{"compound": "LiNd6O4(BO3)3F2", "space_group": "C2/c", "method": "DFT (r2SCAN)", "average sound velocity v_m [km s⁻¹]": 3.58, "maximum sound velocity over all directions [km s⁻¹]": 6.85, "min. single-crystal sound speed (all directions) [km s⁻¹]": 2.87, "longitudinal acoustic impedance of the polycrystalline aggregate [MRayl]": 34.9, "minimum lattice thermal conductivity at 300 K (Cahill model) [W/mK]": 1.07}
{"compound": "Al5Sb3Te3", "space_group": "Pmm2", "method": "DFT (r2SCAN)", "average sound velocity v_m [km s⁻¹]": 2.53, "maximum sound velocity over all directions [km s⁻¹]": 4.47, "min. single-crystal sound speed (all directions) [km s⁻¹]": 1.66, "longitudinal acoustic impedance of the polycrystalline aggregate [MRayl]": 17.3, "minimum lattice thermal conductivity at 300 K (Cahill model) [W/mK]": 0.47}